| Compound | System | Theory | Remark | Charge state with minimum formation energy at the Al0.25Ga0.75N VBM [e] | Charge state with the lowest formation energy for EF at the CBM of Al0.25Ga0.75N [e] |
|---|---|---|---|---|---|
| interstitial oxygen near the interfaces of SiO2 with the two polar faces of Al0.25Ga0.75N | 0.5 Å into the amorphous SiO2 from interface 2, the N face, (000-1), of Al0.25Ga0.75N against SiO2, bonded to 2 Si at charge 0, bonded to 1 Ga + 1 Si at charge -2 | TASK | one site in one model; shallow levels aren't counted; the defect moves or rebonds away from this site; its depth differs with its charge | 0.00 | -2 |
| an N dangling bond (backed by two Si) near the interface of Si3N4 on the polar faces of Al0.25Ga0.75N | 2.8 Å into the amorphous Si3N4 from interface 1, the metal face, (0001), of Al0.25Ga0.75N against Si3N4 | r²SCAN | one site in one model; shallow levels aren't counted | 1 | -1 |
| nitrogen dangling bond (backed by two gallium atoms and one aluminum atom) with added fluorine near the interface of Al0.25Ga0.75N(0001) with Al2O3 | 1.3 Å deep in Al0.25Ga0.75N, interface 2, N-face (000-1) Al0.25Ga0.75N/Al2O3 | HISS | one site in one model; shallow levels aren't counted; a lower structure may be missing; the passivant doesn't stay bonded at the defect; the defect moves or rebonds away from this site | 0.00 | -2 |